SevenNet-l3i5 (machine-learned potential) run on ZrNb4Co (space group P4/mmm) finished: second-order elastic constant C44 = 17.56 GPa, VRH Poisson's ratio = 0.420, aggregate compressional wave velocity VP = 4.606 km s⁻¹, transverse wave speed cT in a polycrystalline solid = 1.708 km s⁻¹, θD from the mean sound velocity = 221.6 K
SevenNet-l3i5 (machine-learned potential) run on PtPd3Ni4 (space group I4/mmm) finished: second-order elastic constant C44 = 96.58 GPa, VRH Poisson's ratio = 0.339, aggregate compressional wave velocity VP = 4.810 km s⁻¹, transverse wave speed cT in a polycrystalline solid = 2.375 km s⁻¹, θD from the mean sound velocity = 334.4 K
PET-MAD-S 1.6 (machine-learned potential) run on ZnGeF6 (space group P-31c) finished: second-order elastic constant C44 = 43.17 GPa, VRH Poisson's ratio = 0.192, aggregate compressional wave velocity VP = 4.555 km s⁻¹, transverse wave speed cT in a polycrystalline solid = 2.811 km s⁻¹, θD from the mean sound velocity = 409.9 K
PET-MAD-S 1.6 (machine-learned potential) run on ScPd6Ge2 (space group P-62m) finished: second-order elastic constant C44 = 49.80 GPa, VRH Poisson's ratio = 0.381, aggregate compressional wave velocity VP = 4.329 km s⁻¹, transverse wave speed cT in a polycrystalline solid = 1.896 km s⁻¹, θD from the mean sound velocity = 256.0 K
PET-OMat-S (machine-learned potential) run on MoWIr4Si2 (space group P4/mmm) finished: second-order elastic constant C44 = 158.3 GPa, VRH Poisson's ratio = 0.282, aggregate compressional wave velocity VP = 5.401 km s⁻¹, transverse wave speed cT in a polycrystalline solid = 2.978 km s⁻¹, θD from the mean sound velocity = 408.9 K
PET-OMat-S (machine-learned potential) run on Fe4CoGa5 (space group P4/mmm) finished: second-order elastic constant C44 = 98.11 GPa, VRH Poisson's ratio = 0.335, aggregate compressional wave velocity VP = 5.412 km s⁻¹, transverse wave speed cT in a polycrystalline solid = 2.698 km s⁻¹, θD from the mean sound velocity = 392.9 K
BEEF-vdW run on Re3Ir (space group Pm-3m) finished: second-order elastic constant C44 = 271.7 GPa, VRH Poisson's ratio = 0.263, aggregate compressional wave velocity VP = 5.498 km s⁻¹, transverse wave speed cT in a polycrystalline solid = 3.117 km s⁻¹, θD from the mean sound velocity = 420.3 K
MACE-MPA-0 (machine-learned potential) run on UNi2P2 (space group P4/nmm) finished: second-order elastic constant C44 = 78.86 GPa, VRH Poisson's ratio = 0.330, aggregate compressional wave velocity VP = 4.791 km s⁻¹, transverse wave speed cT in a polycrystalline solid = 2.412 km s⁻¹, θD from the mean sound velocity = 331.7 K